DFT-HSE06 gives an O dopant on a P site in indium(III) phosphide (InP) a dNN(O–In) at q = +1 of 2.34 Å, a Δr(O) from the lattice site, q = +1 of 0.03 Å, a dNN(O–In) at q = 0 of 2.29 Å, a Δr(O) from the lattice site, q = 0 of 0.04 Å, a dNN(O–In) at q = -1 of 2.25 Å and a Δr(O) from the lattice site, q = -1 of 0.07 Å.